DFT results

Crystal, System, Method, Remark, Result
amorphous In-Ga-Zn-O (In:Ga:Zn = 4:1:1), "In atom (bonded to 6 O at 2.08 to 2.44 Å), pristine structure from quench run 4", r²SCAN, "such values missed their lab check, which had only other elements; a learned potential made the glass; the sign means little, as η is near 1", ¹¹⁵In quadrupolar coupling constant C_Q 188 MHz; quadrupolar asymmetry parameter ηQ 0.96
bare W(110) versus amorphous Si3N4 with 4.3 NH2 and 4.3 NH per nm², "initial uptake of W(CO)6 with no inhibitor, 10 Pa precursor partial pressure", transition-state theory on r2SCAN+rVV10 (no better than guessing on published processes), "this method missed its lab check on sticking probabilities; first steps on ideal surfaces, not a film's selectivity; one patch of a glass that a learned potential made; the slab has a lower form; this approach missed its lab check on selectivity; uptake on W(110) may be too high", log10(R_W(110)/R_Si3N4) for uptake at 150 °C 14.0; log10(R_W(110)/R_Si3N4) for uptake at 250 °C 12.2; log10(R_W(110)/R_Si3N4) for uptake at 350 °C 11.0
substitutional N on the O site in amorphous In-Zn-O (In:Zn = 2:1), mean over 3 sites with 3 In around the replaced O, HSE06, "a learned potential made the glass; not checked against measurements, and a related check on crystals missed; the RPA puts such levels lower in energy", (−1/+1) thermodynamic transition level below the conduction band edge 0.33 eV
hydroxylated monoclinic HfO2(001) with 7.6 bridging OH/nm², "reaction O-H* + SiMe3(NMe2) → O-SiMe3* + HNMe2 (first ligand exchange), cell cross-section 1.06 nm² parallel to the surface", RPBE//r2SCAN+rVV10, r2SCAN+rVV10 missed its lab check on barriers, "activation energy with respect to the adsorbed reactant 1.45 eV; apparent activation energy (TS relative to the separated reactants) 1.66 eV; Eb,rev referenced to the adsorbed products 1.77 eV; overall barrier height, largest energy difference between any state and a later, higher one, counting desorption 1.66 eV"
non-crystalline InGaZnO4 formed by cooling at 3 kelvin per picosecond, "O atom (bonded to 2 In, 1 Ga and 1 Zn; 2.44 Å from the defect) at interstitial H (charge -1; as H on metal; nearest metals Zn at 1.6 Å, Zn at 1.7 Å, Ga at 2.7 Å, In at 2.9 Å and In at 3.3 Å)", r²SCAN, "such values missed their lab check; a learned potential made the glass; usually not the lowest form at this charge; the sign means little, as η is near 1", nuclear quadrupole coupling constant C_Q of ¹⁷O 2.64 MHz; quadrupolar asymmetry parameter ηQ 0.95
SiCl(SH) + Cl channel of gas-phase SiCl2(SH) dissociation, -, CCSD(T)//ωB97X-D3(BJ), not checked against measurements, bond dissociation energy D_0 2.75 eV
the gas-phase reaction [ScMe3]2 → 2 ScMe3, -, ωB97M-V//PBE0-D3(BJ), "not checked against measurements; unsure, as CCSD(T) disagrees", "ΔH_298K of dissociation 209.3 kJ/mol; free energy change ΔG for the reaction at 298 K, 1 bar 145 kJ/mol; free energy change ΔG for the reaction at 500 K, 1 bar 101 kJ/mol; free energy change ΔG for the reaction at 700 K, 1 bar 59 kJ/mol"
adsorbed N2H4 on clean anatase-TiO2(101), "undissociated, 0.86 molecules/nm²", rev-vdW-DF2//r2SCAN+rVV10, -, Ead (negative values indicate attraction to the surface) -1.30 eV
CF3C(O)CC(CF3)O/Rh(211), -, r2SCAN+rVV10//rev-vdW-DF2, the same calculation in rev-vdW-DF2 missed its lab check; the slab's lower magnetic state isn't used, "formation energy referenced to gas-phase H2O, CH4, HF and H2 9.10 eV"
the gas-phase reaction TeMeCl → TeMe + Cl, -, a collision-limit estimate on ωB97M(2)//PBE0-D3(BJ), not checked against measurements; spin-orbit coupling is treated only roughly, log10 of the upper-bound first-order rate constant (s⁻¹) in the high-pressure limit at 200 °C -12.6; log10 of the upper-bound first-order rate constant (s⁻¹) in the high-pressure limit at 300 °C -7.6; log10 of the upper-bound first-order rate constant (s⁻¹) in the high-pressure limit at 400 °C -4.2
gaseous tetraethoxotitanium (Ti(OEt)4), "Ti atom (bonded to 4 O), isolated molecule", RPBE ΔSCF on r2SCAN+rVV10 geometries, less sure for a transition metal in a compound, ΔEB(Ti 2p3/2) relative to Ti bound to 4 Cl in TiCl4(g) -2.43 eV
"AlN(0001) with a mixed 3:1 NH2:NH3 termination, one group on every top Al atom", "bis(tert-butylimido)bis(dimethylamido)molybdenum adsorbed, cell footprint 1.00 nm²", transition-state theory on optB88-vdW//r2SCAN+rVV10, not checked against measurements; crowded by its periodic images; the polar slab has an unscreened field, activation energy of non-dissociative desorption at 250 °C (Arrhenius) 1.18 eV; log10 k_des (k_des in s⁻¹) for desorption of the intact molecule at 150 °C 4.8; log10 k_des (k_des in s⁻¹) for desorption of the intact molecule at 250 °C 7.5; log10 k_des (k_des in s⁻¹) for desorption of the intact molecule at 350 °C 9.3; log10 k_des (k_des in s⁻¹) for desorption of the intact molecule at 450 °C 10.6